Formula, Space group, System, Theory, Phonon thermal conductivity along the c axis at 300 K from r2SCAN Boltzmann transport calculations [W/(m K)]
Rb4Zn6Ga4SnSb12, No. 217, temperature: 300, DFT (r2SCAN), 2.12
GaGeAsTe, No. 160, temperature: 300, r2SCAN+rVV10, 2.27